Computed values

Compound, Symmetry, System, Method, Remark, Result, experiment
Y2InN3 (yttrium indium nitride), No. 164, -, GGA-PBEsol, -, atomic volume 13.7 Å³/atom, -
Al5Sb4Bi, No. 119, -, GGA-PBE, -, density ρ 4.489 g/cc; average nearest-neighbor distance ⟨d_NN⟩ 2.708 Å; a-axis lattice constant 4.434 Å; c-axis length 31.27 Å; average distance from the Al site to its 4 nearest neighbors 2.713 Å, -
InGaAsSb, Pmm2, +1.6% biaxial strain in the (100) plane, PET-OMat-S (machine-learned potential), -, atomic volume 30.5 Å³/atom, -
LiTiO3 (lithium titanium oxide), No. 99, -, GGA-PBEsol, without LO-TO splitting, ω_max(Γ) 557 cm^-1, -
GeSi2O6, No. 21, 3 GPa, GGA-PBEsol, -, calculated band gap 4.54 eV, -
InGa3Al2N6 (indium gallium aluminum nitride), No. 8, +1% (001) biaxial strain, HSE06@PBE, -, calculated minimum vertical band gap 2.798 eV, -
iron, No. 229, -, GGA-PBEsol, -, density of states N(E) averaged over approximately E_F ± 0.2 eV 0.929 states/eV per atom; Fermi velocity averaged over the Fermi surface 4.367 10⁵ m/s; DOS spin polarization near E_F 39.90 %; highest spin magnetic moment among all atomic sites 2.036 μB, "ordered moment 2.22 μB (bcc, for Fe, polarised neutron diffraction)"
ordered HgS0.5Se0.5, No. 156, -, GGA-PBE, -, a-axis lattice constant 4.334 Å; c-axis length 7.098 Å; density ρ 7.368 g/cc; average nearest-neighbor distance ⟨d_NN⟩ 2.629 Å; minimum distance from Hg to its nearest neighbors 2.601 Å; longest Hg–X distance (X = first-shell neighbor) 2.720 Å, -
NiAl2, P-3m1, -, rVV10, "doubtful: differences from other cells or methods may come from unequal k-meshes, smearings or other settings; without LO-TO splitting", ω_max(Γ) 356 cm^-1, -
alpha-tin, -, -1.5% (001) biaxial strain, PET-OMat-S (machine-learned potential), -, strain energy E_s 2.740 meV per atom; mean in-plane stress (negative in compression) -0.808 GPa, -
hafnium germanate, No. 31, -, GGA-PBE, -, effective mass of electrons 0.35 m_e, -
Sr4As2O, No. 139, +3% uniaxial strain parallel to [110], GLLB-SC, -, calculated minimum vertical band gap 2.833 eV, -
Ga4In2As5Sb, No. 156, +1% uniaxial strain parallel to [11-20], HSE, "doubtful: the step to a band edge, which was taken from another method's bands, may not hold here", calculated band gap 0.00 eV, -
W2MoO9, Cmmm, +4.5% biaxial strain in the (001) plane, GGA-PBEsol, -, strain energy E_s 78.00 meV per atom; mean in-plane stress (negative in compression) 17.23 GPa, -
half-Heusler PtHfGe, -, -, r²SCAN, -, effective mass of electrons 1.01 m_e, -
GeSiCSn, No. 25, -, PW91, -, calculated band gap 0.00 eV, -